{"formula": "TiTa2Ru4Al", "sg": "R-3m", "case": "(11-20) surface, 4.3 Å film", "xc": "r2SCAN+SOC", "remark": "doubtful: it includes the strain energy of another functional's geometry", "surface energy [J/m²]": 2.56}
{"formula": "CoNi4", "sg": "I4/m", "xc": "DFT-PBEsol", "bulk modulus [GPa]": 233}
{"formula": "tetragonal Al2Cu2CoPtTa2", "sg": "#115", "xc": "DFT (LDA)", "density of electronic states g(E) within roughly 0.4 eV on either side of the Fermi level [states/eV per atom]": 0.385}
{"formula": "trigonal ZnPt9La3B2", "sg": "#164", "case": "C_B, 1/4 substitution", "xc": "rev-vdW-DF2", "density of electronic states g(E) within roughly 0.4 eV on either side of the Fermi level [states/eV per atom]": 0.254}
{"formula": "auricupride (Cu3Au)", "case": "Ni_Au, 1/8 substitution", "xc": "DFT-HSE06", "remark": "doubtful", "substitutional energy [eV]": 0.52}
{"formula": "monoclinic AlAg(1 0 0) slab", "sg": "#12", "case": "t_film = 4.1 Å", "xc": "DFT-PBEsol", "workfunction [eV]": 4.40}
{"formula": "hexagonal CaCsAt3", "sg": "#194", "case": "K_Cs, 1/6 substitution", "xc": "r2SCAN+rVV10", "remark": "doubtful: it includes the strain energy of another functional's geometry", "substitutional energy [eV]": 0.69}
{"formula": "tetragonal ZnAgSrSi2(1 0 0) slab", "sg": "#119", "case": "t_film = 8.5 Å", "xc": "DFT-HSE06", "remark": "doubtful: it includes the strain energy of another functional's geometry", "surface energy [J/m²]": 1.01}